We ran r²SCAN+rVV10 on Sn2TiAs4 (P3m1) and found that its net spin moment is 0.00 μB/atom. When Pt3Se2 (C2/m) is calculated with r²SCAN+rVV10, the net spin moment is 0.00 μB/atom. When K2Mn7Fe4O22H2 (C2/m) is calculated with r²SCAN+U, the net spin moment is 0.30 μB/atom. We ran r2SCAN meta-GGA on Mo2Fe2Cs4O11 (P2_1/m) and found that its net spin moment is 0.00 μB/atom. When Be2ZrC2 (P-3m1) is calculated with r²SCAN+rVV10, the net spin moment is 0.00 μB/atom. We ran r²SCAN+rVV10 on SnPtO (P-1) and found that its net spin moment is 0.00 μB/atom. We ran r2SCAN meta-GGA on AgMoBaP3 (P2_1/m) and found that its net spin moment is 0.00 μB/atom. We ran r²SCAN+U on TiCaP2O6 (P-1) and found that its net spin moment is 0.00 μB/atom. When TiY4Sb5 (I4/m) is calculated with r²SCAN+rVV10, the net spin moment is 0.00 μB/atom. We ran r2SCAN meta-GGA on Ti2Mn3Co (P63/mmc) and found that its net spin moment is 1.26 μB/atom. We ran r2SCAN meta-GGA on In6B (P-1) and found that its net spin moment is 0.00 μB/atom. When Ti2SiS5 (C2/m) is calculated with r²SCAN+rVV10 (remark: the magnetic order is undecided), the net spin moment is 0.06 μB/atom. We ran r²SCAN+rVV10 on HfNiS3 (P-31c) and found that its net spin moment is 0.00 μB/atom. When NiLu2O4 (P-1) is calculated with r²SCAN+U (remark: the magnetic order is undecided), the net spin moment is 0.29 μB/atom. We ran r²SCAN+rVV10 on TlAcTe2 (Fm-3m) and found that its net spin moment is 0.00 μB/atom. When calcite-type GaBO3 (R-3c) is calculated with r2SCAN meta-GGA, the net spin moment is 0.00 μB/atom. We ran r2SCAN meta-GGA on BaCr2Te4 (Pmmn) (remark: the magnetic order is undecided) and found that its net spin moment is 0.00 μB/atom. We ran r2SCAN meta-GGA on WSr3P4 (Pnma) and found that its net spin moment is 0.00 μB/atom. When Fe3RhSi4 (R3) is calculated with r2SCAN meta-GGA (remark: the magnetic order is undecided), the net spin moment is 0.40 μB/atom. When U2RbO6 (P4mm) is calculated with r2SCAN meta-GGA, the net spin moment is 0.00 μB/atom. We ran r2SCAN meta-GGA on Al2Na2K3RbH12 (P-4m2) and found that its net spin moment is 0.00 μB/atom. When ScInSe3 (Cmc21) is calculated with r²SCAN+rVV10, the net spin moment is 0.00 μB/atom. We ran r2SCAN meta-GGA on FeLi3N2 (Pmna) and found that its net spin moment is 0.00 μB/atom. When chalcopyrite SnCdSb2 is calculated with r²SCAN+rVV10, the net spin moment is 0.00 μB/atom. We ran r2SCAN meta-GGA on Ti4InN5 (I4/m) and found that its net spin moment is 0.00 μB/atom. We ran r²SCAN+rVV10 on AlLa2Se5 (P1) and found that its net spin moment is 0.00 μB/atom. When GaY2LaO6 (Ibca) is calculated with r2SCAN meta-GGA, the net spin moment is 0.00 μB/atom. We ran r²SCAN+rVV10 on VMn2Te5 (P-1) and found that its net spin moment is 1.14 μB/atom. When Al12Mo (Im-3) is calculated with r2SCAN meta-GGA, the net spin moment is 0.00 μB/atom. When PtLa2Se4 (P2_1/c) is calculated with r²SCAN+rVV10, the net spin moment is 0.00 μB/atom. When MoTiN3 (C2/m) is calculated with r2SCAN meta-GGA, the net spin moment is 0.00 μB/atom. We ran r2SCAN meta-GGA on Cs2SnI4Cl2 (C2/m) and found that its net spin moment is 0.00 μB/atom.